Simulation summary

| formula | space group | case | functional | result |
|---|---|---|---|---|
| VNICl3 | P-1 | sheet, 2 layers | LDA | calculated band gap 1.0 eV |
| Mg2 Sc2 Zr1 | I4/mmm | (001) face, 11.0 Å thick film | v2-sregTM | work function 3.1 eV |
| Ba1 Cu2 Te2 | Pnma | (010) face, 6.6 Å thick film | HSE06 | ionization energy 4.3 eV |
| O1 Zr4 | Pm-3m | - | SCAN+rVV10 | density of states within about 0.4 eV of the Fermi level 0.774 states/eV per atom |